Computed values

Compound	Symmetry	Method	net spin moment [Bohr magnetons per atom]
triclinic Al(NO3)2F	P-1	r²SCAN+rVV10	0.0